We ran r2SCAN+SOC on p-type carriers in MgMoO$_{4}$ [Cmcm] and found that its Seebeck coefficient at 300 K (doping 1e+18 per cm³) is 566 μV/K, its Seebeck coefficient at 300 K (doping 1e+19 per cm³) is 370 μV/K, its Seebeck coefficient at 300 K (doping 1e+20 per cm³) is 185 μV/K and its Seebeck coefficient at 300 K (doping 1e+21 per cm³) is 65 μV/K.
We ran r2SCAN+U on double perovskite Ba2CoWO6 and found that its rms displacement along one axis at 0 K (Ba) is 0.035 Å, its rms displacement along one axis at 0 K (Co) is 0.040 Å, its rms displacement along one axis at 0 K (W) is 0.026 Å and its rms displacement along one axis at 0 K (O) is 0.058 Å.
When Ruddlesden-Popper Sr$_{3}$Fe$_{2}$O$_{6}$ [I4/mmm] (at 600 K) is calculated with r2SCAN+U, the lattice thermal conductivity is 2.7 W/(m K), the isotopically pure lattice thermal conductivity is 2.7 W/(m K), the lattice thermal conductivity in 100 nm grains is 2.3 W/(m K), the lattice thermal diffusivity is 0.94 mm²/s, the isochoric heat capacity is 2.85 MJ/(m³ K) and the heat capacity weighted anharmonic linewidth percent of frequency is 6.6.
We ran HSE06+SOC on CB electrons in AgGaSnTe$_{4}$ [I$\bar{4}$] and found that its highest power factor over relaxation time (with a coefficient of at least 100 microvolt per K, 300 K) is 2.5 ×10¹⁰ W/(m K² s) and its highest power factor over relaxation time (with a coefficient of at least 100 microvolt per K, 600 K) is 17 ×10¹⁰ W/(m K² s).
We ran DFT-r2SCAN on Ta2Co2GaSb [I-42d] and found that its strongest infrared line is 280 cm-1, its strongest infrared line's intensity is 1244 km/mol, its total infrared intensity is 3923 km/mol and its highest polar longitudinal frequency is 331 cm-1.
We ran r2SCAN+U on clinopyroxene NaGe$_{2}$VO$_{6}$ (at 300 K) and found that its median free path (heat carriers) is 16 nm, its median speed (heat carriers) is 3.2 km/s and its median lifetime (heat carriers) is 5.4 ps.
We ran r2SCAN+U on CrNb$_{3}$(PO$_{4}$)$_{6}$ [R3] and found that its mean on site force constant (Cr) is 375 N/m, its mean on site force constant (Nb) is 570 N/m, its mean on site force constant (P) is 991 N/m and its mean on site force constant (O) is 363 N/m.
We ran DFT-r2SCAN on CaZnZr$_{2}$N$_{4}$ [Cmcm] (remark: without LO-TO splitting) and found that its top optical phonon is 770 cm⁻¹.
We ran HSE06+SOC on holes in Ba2Zn3As2O2 [I4/mmm] and found that its Seebeck coefficient at 900 K (doping 1e+18 per cm³) is 586 μV/K, its Seebeck coefficient at 900 K (doping 1e+19 per cm³) is 436 μV/K, its Seebeck coefficient at 900 K (doping 1e+20 per cm³) is 250 μV/K and its Seebeck coefficient at 900 K (doping 1e+21 per cm³) is 98 μV/K.
We ran DFT-r2SCAN on SrCu(SO$_{4}$)$_{2}$ [P$\bar{1}$] and found that its highest phonon frequency is 1228 cm-1, its highest longitudinal phonon frequency at gamma is 1226 cm-1, its mean phonon frequency is 478 cm-1, its Debye temperature of the mean phonon frequency is 917 K, its widest phonon gap is 316 cm-1 and its zero point energy is 88.9 meV/atom.
When ruarsite (RuAsS) [P2$_{1}$/c] is calculated with r2SCAN+SOC (remark: The undoped crystal's own electrons and holes change the coefficient by 10 μV/K or more up to 10¹⁹ per cm³ at 900 K, and the second set's often at heavier doping and lower temperature too. Those values hang on the gap, and on giving electrons and holes the same relaxation time. r2SCAN usually makes a gap too narrow. HSE06 gives these bands a gap of 1.51 eV), the undoped conductivity over relaxation time (best conducting, 600 K) is 0.00093 ×10¹⁸ per Ω m s, the undoped conductivity over relaxation time (best conducting, 900 K) is 0.043 ×10¹⁸ per Ω m s, the undoped conductivity over relaxation time (second, 600 K) is 0.00067 ×10¹⁸ per Ω m s, the undoped conductivity over relaxation time (second, 900 K) is 0.035 ×10¹⁸ per Ω m s, the undoped conductivity over relaxation time (third, 600 K) is 0.00054 ×10¹⁸ per Ω m s and the undoped conductivity over relaxation time (third, 900 K) is 0.026 ×10¹⁸ per Ω m s.
When matlockite-type BaBrF [P4/nmm] (at 300 K) is calculated with r2SCAN+rVV10, the median free path (heat carriers) is 13 nm, the median speed (heat carriers) is 1.7 km/s and the median lifetime (heat carriers) is 7.7 ps.